Calculated properties

rhombohedral SrCaNCl [R3m, No. 160] by DFT (r2SCAN) => average volume per atom 21 Å³/atom
hexagonal TeAsCl [P6<sub>3</sub>mc, No. 186], +2.4% uniaxial strain along [1-100], other dimensions held by HSE06+D3 => frequency of the lowest Γ-point optical mode (negative values denote imaginary frequencies) 18.14 cm^-1
rhombohedral AlZn<sub>3</sub> [R-3m, No. 166] by vdW-DF-cx => density of states N(E) averaged over approximately E<sub>F</sub> ± 0.2 eV 0.290 states/eV per atom, average band velocity magnitude at E<sub>F</sub> 13.74 10⁵ m/s
Mg7S2Se3Te2 [R3m] by PET-OMAD-S (machine-learned potential) (remark: without LO-TO splitting) => highest-frequency Γ mode without LO–TO splitting 370 cm^-1
orthorhombic K<sub>2</sub>InLiTeSe [I2<sub>1</sub>2<sub>1</sub>2<sub>1</sub>, No. 24] by DFT-PBEsol => average volume per atom 31 Å³/atom
rhombohedral MgZn<sub>2</sub>WO<sub>6</sub> [R3, No. 146] by hybrid DFT (HSE06) => calculated band gap E<sub>g</sub> 4.3 eV
InAl2P2As [Cm] by DFT (LDA) => frequency of the lowest Γ-point optical mode (negative values denote imaginary frequencies) 79.26 cm^-1
orthorhombic Cs<sub>2</sub>H<sub>2</sub>FBr<sub>3</sub> [Fmm2, No. 42] by DFT-PBEsol => hole conductivity effective mass (directional harmonic mean) 1.037 mₑ
tetragonal MgGa<sub>2</sub>SiN<sub>4</sub> [I-42m, No. 121] by DFT (r2SCAN) => frequency of the lowest Γ-point optical mode (negative values denote imaginary frequencies) 212.5 cm^-1, average κ<sub>L</sub> at 300 K 84.73 W/(m·K), 300 K lattice thermal conductivity (LTC) transverse to the c axis 87.26 W/(m·K), mean κ<sub>lat</sub> of the monoisotopic crystal at T = 300 K 90.65 W/(m·K)
rhombohedral InGa<sub>3</sub>P<sub>3</sub>As [R3m, No. 160] by OFR2 => calculated band gap E<sub>g</sub> 0.5 eV
BeInAlSe2S2 [C2] by MACE-MPA-0 (machine-learned potential) => polycrystalline transverse sound velocity 2.521 km s⁻¹, Debye temperature Θ<sub>D</sub> from the average sound velocity 293.2 K
hexagonal CrAs<sub>2</sub> (chromium diarsenide) [P-6m2, No. 187] by PBEsol+DMFT => maximum long-time d-shell magnetic moment in the paramagnetic phase 0.133 μ_B, largest unscreened (instantaneous) d-shell local moment 1.999 μ_B
tetragonal PTO [P4mm, No. 99], -1% uniaxial strain along [100] by evGW0@r2SCAN => calculated direct band gap 3.981 eV
orthorhombic KBa<sub>2</sub>TaO<sub>5</sub> [Immm, No. 71] by DFT (r2SCAN) => calculated direct band gap 3.801 eV
Hf3TiN4Br4 [Pm] by MGGAC => hole conductivity effective mass (directional harmonic mean) 1.069 mₑ
monoclinic Ga<sub>5</sub>N<sub>2</sub>PAs<sub>2</sub> [Cm, No. 8] by r2SCAN+SOC => average electron effective mass 0.07 mₑ
monoclinic Li<sub>2</sub>Tl<sub>2</sub>STe<sub>3</sub> [C2, No. 5] by r2SCAN+D4 (remark: doubtful: it includes the strain energy of another functional's geometry) => formation energy -0.6 eV per atom
tetragonal TiCoSi [P4/nmm, No. 129] by hybrid DFT (HSE06) => average volume per atom 13 Å³/atom
trigonal BaCo<sub>2</sub>F<sub>6</sub> [P-31m, No. 162], +1.6% uniaxial strain along [11-20] by r2SCAN0 => largest single-site spin moment (m<sub>max</sub>) 2.818 μ_B
cubic GeP<sub>2</sub> (germanium diphosphide) [Pa-3, No. 205] by HSEsol => calculated band gap E<sub>g</sub> 0.0 eV
orthorhombic Zr<sub>2</sub>Ti<sub>2</sub>CoIrSi<sub>4</sub> [C222, No. 21] by DFT-PBEsol => formation energy -0.7 eV per atom
tetragonal CoAg<sub>7</sub> [I4/mmm, No. 139], on the lattice of CoPd7 by DFT-PBEsol => density of states N(E) averaged over approximately E<sub>F</sub> ± 0.2 eV 0.641 states/eV per atom, spin polarization P close to the Fermi level -57.24 %, largest single-site spin moment (m<sub>max</sub>) 1.425 μ_B
CuPt-ordered InGaP<sub>2</sub> by PET-OMat-S+D3(BJ) (machine-learned potential) => average volume per atom 23 Å³/atom
hexagonal VRuGe [P-6m2, No. 187] by RPA@r2SCAN => formation energy -0.3 eV per atom